Calculated properties

A Hf atom (in C16H41HfN4; bonded to 4 N, and to O of the surface) of reacted Hf(NEt2)4 (turned into C16H41HfN4 (with H from the slab, on O)) on hydroxylated (-111) surface of monoclinic HfO2 with 2.3 terminal and 2.3 bridging OH groups per nm² (0.57 nm⁻² coverage) was studied in HSE06 ΔSCF on r2SCAN+rVV10 geometries (remark: its lab check passed, but had no case like this; its calibration, in a metal, may not carry over; other products may be lower; less sure for a transition metal in a compound), where its Hf 4f7/2 core ionization energy (relative to the vacuum level of the surface with no adsorbate, calibrated using one experimental peak) equals 20.07 eV.